cubic SrCaAgSb (space group F$\bar{4}$3m) / r²SCAN0 (remark: doubtful) / calculated band gap 0.75 eV